Computed values

| crystal | symmetry | system | method | result |
|---|---|---|---|---|
| Ba3Mg3In2Ga | P-62m | - | DFT-PBEsol | Hill shear modulus 14.87 GPa; E_Hill 38.02 GPa; C11 41.88 GPa; C12 17.43 GPa; C13 23.19 GPa; C33 48.32 GPa |
| Sr4CuAuSb2 | P4/mmm | at the lattice parameters of Sr4CuAuBi2 | DFT-PBEsol | C33 73.68 GPa; C44 18.34 GPa; Poisson's ratio (Hill) 0.234; speed of sound (longitudinal, polycrystalline) 3.315 km/s; shear sound speed (polycrystalline) 1.954 km/s; θD^el 206.9 K |
| Ba2SrCaS4 | P-1 | - | DFT-r2SCAN | directionally averaged hole effective mass (harmonic mean) 0.593 mₑ; energy relative to the ordered P2/m structure 20.71 meV atom⁻¹ |
| Pb2SeS3 | Pmc21 | - | DFT-HSE06 | energy relative to the ordered Fmm2 structure -2.218 meV atom⁻¹ |
| WMoS4 | - | sheet | rSCAN | theoretical bandgap energy 1.74 eV |
| Hf2Rh3 | I4/mmm | - | PET-MAD-S 1.6 (machine-learned potential) | K0 171 GPa |
| CrVO4-type indium vanadate | - | under biaxial strain of +1% in the (001) plane | rev-vdW-DF2 | theoretical min. direct gap 3.206 eV |
| C2I4O2Pt2 | C2/c | +1.6% biaxial strain in the (010) plane | rVV10 | volume 28.6 Å³ per atom |